DFT results

Formula	Space group	Functional	Result
SnTi2BaO6	P4/mmm, tetragonal	DFT (r2SCAN)	volume 12.4 Å³ per atom
CuK5O2Te	P4/mmm, tetragonal	DFT-PBEsol	mean electron mass 0.57 electron masses